Computed values

NaBa2CoN3 (space group P21/m); HSE06; calculated least direct gap: 0.48 eV